Simulation summary

Ge6SeTe5 (space group Cm, no. 8), (001) in-plane biaxial strain of -2% by HSE06@PBE => calculated smallest direct gap 0.993 eV
Ni3Sn4 (space group C2/m, no. 12), (010) in-plane biaxial strain of -0.8% by GGA-PBEsol => calculated band gap 0.00 eV; vs observed: unstrained Ni3Sn4 (C2/m): band gap 0 eV (metallic, no gap)